Computed values

ordered Hf0.2Zr0.8Zn in #123, uniaxial strain ε = -1.6% along [100] by DFT-PBEsol => V/N 17.7 A^3/atom
YPdAl5 in #123 by DFT-HSE06 => formation enthalpy -0.61 eV atom⁻¹
TiGeSi2O8 in #6 by MACE-MPA-0 (machine-learned potential) => shear modulus (VRH average) 155.4 GPa, Young's modulus (Voigt–Reuss–Hill average) 381.5 GPa, Poisson's ratio νH in the Hill approximation 0.227, vL (polycrystal) 9.741 km s⁻¹, polycrystalline transverse sound velocity 5.786 km s⁻¹, elastic Debye temperature θD 914.2 K
YCoGa5 in P4/mmm, +1.5% biaxial strain in the (001) plane by DFT-r2SCAN => cell length a 4.246 Å, cell parameter along the c axis 6.700 Å, calculated density 6.825 g/cm^3, average nearest-neighbor distance 2.615 Å, minimum first-shell distance around Y 2.978 Å, longest Y–X distance (X = first-shell neighbor) 3.003 Å; vs experimental value: unstrained YCoGa5 (HoCoGa5 type, P4/mmm): a = 4.218, c = 6.805 Å
C5Br8F4N2O in #15 by rVV10 => direction-averaged hole mass mh (harmonic mean) 2.583 mₑ
CsH2PO4 in #43 by DFT-HSE06 => calculated bandgap 6.95 eV
BaPbHfNbO6 in #131 by PBEsol+DMFT => largest long-lived d-shell local moment in the paramagnetic state 0.414 μB, largest unscreened (instantaneous) d-shell local moment 1.481 μB, mass enhancement m*/m 1.432
PbSnTe2 in P4/mmm by HSEsol => calculated lowest direct band-gap energy E_dir 0.304 eV